Simulation summary

HSE06+D3(BJ) run on near-interface V_O–F complex for a-Al2O3 on SnO(001), z = 1.1 Å into amorphous Al2O3, with z = 0 at interface 1 (remark: one site in one model; not checked against measurements) finished: energy gain on capture of a free F atom (positive if bound) without change of the charge state +1 = 7.45 eV, binding energy of F in the p-type limit (E_F at the SnO VBM, free-atom reference, positive if bound) = 6.75 eV, E_bind(F) (isolated-atom reference, exothermic positive, E_F at midgap of SnO) = 6.62 eV, energy cost of removing the bound F as a free atom with E_F at the conduction band edge of SnO = 6.50 eV
r2SCAN on HSE06 geometries run on beta-Ga2O3 (space group C2/m), Se on O's site, charge +3, spin 1/2, on the O site with 3 Ga at a mean 1.91 Å, about C1 symmetry, nucleus: O with 3 Ga at 1.85 to 1.97 Å, 2.95 Å from the atom with the most spin (remark: this charge is never the stable one; in a test radical the isotropic part was over 25% off the all-electron value) finished: isotropic ¹⁷O hyperfine constant A_iso = -21.1 MHz, anisotropic part b of the ¹⁷O hyperfine interaction (A∥ = a_iso + 2b) = -9.97 MHz
r2SCAN+rVV10 run on β-Si3N4(0001) with 6.0 NH2 and 6.0 NH per nm², etch step (*N)SiF3 + H2S(g) → *NH + SiF3(SH)(g) (H2S breaking the last Si-N back bond; once the site has reacted with 2 HF; the site also has a dative bond), 1.50 nm² cell (remark: other bonds change too; the reference surface relaxed to a lower form) finished: barrier ZPE correction (referenced to the adsorbed initial state) = -0.07 eV, transition-state ZPVE relative to that of the separated reactants = -0.01 eV, ΔE_ZPE (separated reactants → separated products) = 0.11 eV
ωB97M-V/SMD//B3LYP-D4 run on aqueous Si-O scission with H3PO4 as the etching species (SiF3-OSi(OH)3 cluster for SiO2), 1 M etchant, 6 more waters treated explicitly, associative channel (remark: this method missed its lab check; no saddle was found, so a constrained structure stands in for it) finished: free energy of the Si–O bond-forming transition state TS1 relative to the isolated reactants at 25 °C = 28.3 kJ/mol